First-principles data

r2SCAN with a full core hole run on amorphous In-Ga-Zn-O (In:Ga:Zn = 1:3:2), O atom (neighbours Ga at 1.85 Å (which has 4 O), Ga at 1.89 Å (4 O), Zn at 1.98 Å (4 O)), quenched structure 1, no defects, broadening of 1 eV, energy axis shifted so the ZnO peak matches experiment (remark: not checked against measurements; a learned potential made the glass) finished: O K-edge absorption intensity at the top of peak 1 of 3 (as a cross section) = 1.49 Mb, absolute height of the 2nd of 3 peaks in the oxygen K-edge absorption spectrum = 0.55 Mb, O K-edge XANES intensity at the top of peak 3 of 3 (as a cross section) = 0.36 Mb
LAK with a full core hole on r2SCAN geometries run on amorphous In-Ga-Zn-O (In:Ga:Zn = 2:1:1), O atom (neighbours Ga at 1.96 Å (which has 4 O), In at 2.12 Å (5 O), Zn at 2.13 Å (4 O), In at 2.16 Å (5 O)), quenched structure 2, no defects, broadening of 1 eV, energy axis shifted so the ZnO peak matches experiment (remark: not checked against measurements; a learned potential made the glass) finished: O K-edge absorption intensity at the top of peak 1 of 3 (as a cross section) = 0.82 Mb, absolute height of the 2nd of 3 peaks in the oxygen K-edge absorption spectrum = 0.98 Mb, O K-edge XANES intensity at the top of peak 3 of 3 (as a cross section) = 0.39 Mb
LAK with a full core hole on r2SCAN geometries run on amorphous In-Ga-Zn-O (In:Ga:Zn = 4:1:1), O atom (neighbours In at 2.14 Å (which has 5 O), In at 2.18 Å (5 O), In at 2.22 Å (4 O), In at 2.23 Å (5 O); 2.48 Å from the defect) at an O vacancy (charge 0; the missing O was bonded to 3 In; nearest metals In at 1.5 Å, In at 1.9 Å, In at 2.9 Å, In at 3.5 Å and In at 3.7 Å), convolved with a 1 eV broadening function, energies calibrated on the observed peak of ZnO (remark: not checked against measurements; a learned potential made the glass; the structure isn't a minimum in HSE06) finished: O K-edge absorption intensity at the top of peak 1 of 2 (as a cross section) = 1.13 Mb, absolute height of the 2nd of 2 peaks in the oxygen K-edge absorption spectrum = 0.74 Mb
r2SCAN with half a core hole run on amorphous indium-gallium oxide (3:1 In:Ga), O atom (neighbours In at 2.09 Å (which has 6 O), In at 2.12 Å (6 O), In at 2.18 Å (6 O), In at 2.31 Å (5 O)), quenched structure 1, no defects, broadening of 1 eV, energy axis shifted so the ZnO peak matches experiment (remark: not checked against measurements; a learned potential made the glass) finished: O K-edge absorption intensity at the top of peak 1 of 2 (as a cross section) = 1.31 Mb, absolute height of the 2nd of 2 peaks in the oxygen K-edge absorption spectrum = 1.03 Mb
r2SCAN with half a core hole run on amorphous In-Ga-Zn oxide (In:Ga:Zn = 3:1:2), O atom (neighbours Zn at 1.83 Å (which has 3 O), In at 2.09 Å (5 O), In at 2.11 Å (6 O); 2.98 Å from the defect) at an O vacancy (charge +2; the missing O was bonded to 2 In and 2 Zn; nearest metals Zn at 1.9 Å, In at 2.2 Å, In at 2.3 Å, Zn at 2.5 Å and In at 3.6 Å), 1 eV broadening, energy scale calibrated to ZnO's measured peak (remark: not checked against measurements; a learned potential made the glass) finished: O K-edge absorption intensity at the top of peak 1 of 4 (as a cross section) = 1.31 Mb, absolute height of the 2nd of 4 peaks in the oxygen K-edge absorption spectrum = 0.65 Mb, O K-edge XANES intensity at the top of peak 3 of 4 (as a cross section) = 0.54 Mb, photoabsorption cross-section σ at O K-edge peak 4 of 4 = 0.52 Mb
r2SCAN with half a core hole run on amorphous In2O3 (a-In2O3), O atom (neighbours In at 2.10 Å (which has 5 O), In at 2.20 Å (6 O), In at 2.24 Å (6 O), In at 2.27 Å (5 O)), quenched structure 2, no defects, broadening of 1 eV, energy axis shifted so the ZnO peak matches experiment (remark: not checked against measurements; a learned potential made the glass) finished: O K-edge absorption intensity at the top of peak 1 of 2 (as a cross section) = 1.44 Mb, absolute height of the 2nd of 2 peaks in the oxygen K-edge absorption spectrum = 0.95 Mb
r2SCAN with half a core hole run on amorphous InGaZnO4 (a-InGaZnO4), O atom (neighbours Zn at 1.94 Å (which has 4 O), In at 2.14 Å (5 O), In at 2.14 Å (5 O), In at 2.34 Å (7 O)), quenched structure 7, no defects, broadening of 1 eV, energy axis shifted so the ZnO peak matches experiment (remark: not checked against measurements; a learned potential made the glass) finished: O K-edge absorption intensity at the top of peak 1 of 2 (as a cross section) = 0.98 Mb, absolute height of the 2nd of 2 peaks in the oxygen K-edge absorption spectrum = 1.00 Mb
r2SCAN with a full core hole run on amorphous In-Ga-Zn-O (In:Ga:Zn = 2:1:2), O atom (neighbours Zn at 1.92 Å (which has 4 O), Zn at 1.94 Å (4 O), In at 2.01 Å (4 O); 3.12 Å from the defect) at an O vacancy (charge +2; the missing O was bonded to 3 In; nearest metals In at 2.5 Å, In at 2.5 Å, In at 2.5 Å, In at 3.3 Å and Zn at 3.4 Å), convolved with a 1 eV broadening function, energies calibrated on the observed peak of ZnO (remark: not checked against measurements; a learned potential made the glass; includes a lasting rearrangement of the glass) finished: O K-edge absorption intensity at the top of peak 1 of 2 (as a cross section) = 0.34 Mb, absolute height of the 2nd of 2 peaks in the oxygen K-edge absorption spectrum = 0.88 Mb